Simulation summary

vapor-phase elimination of atomic F from TiF₄(CO) to give TiF₃(CO) by r2SCAN-D4//ωB97X-D3(BJ) (remark: not checked against measurements) => bond dissociation energy D_0 5.65 eV
gas-phase dissociation Hf(EtCp)(NMe2) → Hf(NMe2) + EtCp by ωB97M-V//ωB97X-D3(BJ) (remark: not checked against measurements; spin-contaminated) => bond dissociation energy D_0 4.16 eV
the gas-phase dissociation Co(allyl) → Co + allyl by r2SCAN-D4//ωB97X-D3(BJ) (remark: not checked against measurements) => bond dissociation energy D_0 1.82 eV
gas-phase dissociation OEt → C2H5 + O, parent molecule: ethoxyl radical by CCSD(T)//ωB97X-D3(BJ) (remark: not checked against measurements; a structure keeps a stray imaginary mode) => bond dissociation energy D_0 3.88 eV
gas-phase dissociation Ta(NtBu)(NMe2)3 → Ta(NMe2)3 + NtBu by r2SCAN-D4//ωB97X-D3(BJ) (remark: not checked against measurements) => bond dissociation energy D_0 6.09 eV
vapor-phase elimination of atomic H from As(O)H₂ to give As(O)H by B2GP-PLYP-D3(BJ)//ωB97X-D3(BJ) (remark: not checked against measurements) => bond dissociation energy D_0 1.41 eV
vapor-phase elimination of atomic I from CoI₃ to give CoI₂ by PBE0-D3(BJ)//ωB97X-D3(BJ) (remark: not checked against measurements) => bond dissociation energy D_0 1.01 eV
vapor-phase elimination of atomic Cl from S₂Cl₂ to give SSCl, parent molecule: disulfur dichloride by r2SCAN-D4//ωB97X-D3(BJ) (remark: not checked against measurements) => bond dissociation energy D_0 2.13 eV
gas-phase dissociation WF5(OiPr) → WF5 + OiPr by r2SCAN-D4//ωB97X-D3(BJ) (remark: not checked against measurements) => bond dissociation energy D_0 4.22 eV
removal of CO from gaseous Mn(CO)₅ to leave Mn(CO)₄ by PBE0-D3(BJ)//ωB97X-D3(BJ) (remark: not checked against measurements; the double hybrid and the other functionals disagree; a ground state's spin is unsure) => bond dissociation energy D_0 1.84 eV
vapor-phase elimination of atomic F from SiFClBr₂ to give SiClBr₂ by ωB97M-V//ωB97X-D3(BJ) (remark: not checked against measurements) => bond dissociation energy D_0 6.50 eV
gas-phase dissociation SiH(NMe2)3 → Si(NMe2)3 + H by PBE0-D3(BJ)//ωB97X-D3(BJ) (remark: not checked against measurements) => bond dissociation energy D_0 3.78 eV
the gas-phase dissociation [TaCl5]2 → TaCl5 + TaCl5 by PBE0-D3(BJ)//ωB97X-D3(BJ) (remark: not checked against measurements) => bond dissociation energy D_0 0.71 eV
the gas-phase dissociation SiFClBr2 → SiFClBr + Br by B2GP-PLYP-D3(BJ)//ωB97X-D3(BJ) (remark: not checked against measurements) => bond dissociation energy D_0 3.93 eV
gas-phase dissociation InH3(SMe2) → InH3 + Me2S by ωB97M-V//ωB97X-D3(BJ) (remark: not checked against measurements) => bond dissociation energy D_0 0.64 eV
the gas-phase dissociation Ru(EtCp)Et → Ru(EtCp) + C2H5 by B2GP-PLYP-D3(BJ)//ωB97X-D3(BJ) (remark: not checked against measurements) => bond dissociation energy D_0 3.25 eV
the gas-phase dissociation SiH2(NEt2)2 → SiH(NEt2)2 + H by B2GP-PLYP-D3(BJ)//ωB97X-D3(BJ) (remark: not checked against measurements) => bond dissociation energy D_0 3.85 eV
vapor-phase elimination of atomic Cl from TiCl₄(CO) to give TiCl₃(CO) by r2SCAN-D4//ωB97X-D3(BJ) (remark: not checked against measurements) => bond dissociation energy D_0 3.54 eV
gas-phase dissociation SiMe4 → SiMe3 + CH3 by r2SCAN-D4//ωB97X-D3(BJ) (remark: not checked against measurements) => bond dissociation energy D_0 3.62 eV
SnF → Sn + F (gas phase) by ωB97M-V//ωB97X-D3(BJ) (remark: not checked against measurements; an atom's spin-orbit lowering may be too small) => bond dissociation energy D_0 4.93 eV
the gas-phase dissociation MoCl(OMe) → MoCl + OCH3 by PBE0-D3(BJ)//ωB97X-D3(BJ) (remark: not checked against measurements) => bond dissociation energy D_0 3.41 eV
the gas-phase dissociation Fe(C2Me2)(CO)3 → Fe(C2Me2)(CO)2 + CO, C2Me2: 2-butyne by r2SCAN-D4//ωB97X-D3(BJ) (remark: not checked against measurements; the double hybrid and the other functionals disagree) => bond dissociation energy D_0 1.89 eV
gas-phase dissociation InH3(NHMe2) → InH3 + HNMe2 by PBE0-D3(BJ)//ωB97X-D3(BJ) (remark: not checked against measurements) => bond dissociation energy D_0 0.88 eV
vapor-phase elimination of atomic O from Ga(O)H to give GaH by r2SCAN-D4//ωB97X-D3(BJ) (remark: not checked against measurements) => bond dissociation energy D_0 4.56 eV
the gas-phase dissociation InCl2(SMe) → InCl(SMe) + Cl by CCSD(T)//ωB97X-D3(BJ) (remark: not checked against measurements) => bond dissociation energy D_0 3.78 eV
gas-phase dissociation Mo(C4H6)(CO)3 → Mo(CO)3 + 1,3-C4H6, ligand: butadiene by r2SCAN-D4//ωB97X-D3(BJ) (remark: not checked against measurements) => bond dissociation energy D_0 2.33 eV
the gas-phase dissociation Ni(CO)2(SMe2) → Ni(CO)2 + Me2S by ωB97M-V//ωB97X-D3(BJ) (remark: not checked against measurements) => bond dissociation energy D_0 1.07 eV
the gas-phase dissociation SnCl2(OEt) → SnCl2 + OEt by ωB97M-V//ωB97X-D3(BJ) (remark: not checked against measurements; a structure keeps a stray imaginary mode) => bond dissociation energy D_0 1.27 eV
gas-phase dissociation Ru(PMe3) → Ru + PMe3 by r2SCAN-D4//ωB97X-D3(BJ) (remark: not checked against measurements; an atom's spin-orbit lowering may be too small) => bond dissociation energy D_0 1.55 eV
vapor-phase elimination of atomic Cl from SiCl₃(NSi₂H₆) to give SiCl₂(NSi₂H₆) by r2SCAN-D4//ωB97X-D3(BJ) (remark: not checked against measurements) => bond dissociation energy D_0 4.64 eV
vapor-phase elimination of atomic H from NH₂I to give NHI by B2GP-PLYP-D3(BJ)//ωB97X-D3(BJ) (remark: not checked against measurements) => bond dissociation energy D_0 3.98 eV
gas-phase dissociation 1,3,5-C6H3F3 → C6H3F2 (SMILES Fc1c[c]cc(F)c1) + F, parent molecule: 1,3,5-trifluorobenzene by PBE0-D3(BJ)//ωB97X-D3(BJ) (remark: not checked against measurements) => bond dissociation energy D_0 5.34 eV